r2SCAN predicts that Ag3Zn3Al2 (space group C2/m) has a bulk modulus of 92 GPa.

r2SCAN predicts that KYCu2P2 (space group P-3m1) has a reflectance (450 nm) of 30 %, a reflectance (550 nm) of 43 %, a reflectance (633 nm) of 44 % and a reflectance (650 nm) of 44 %.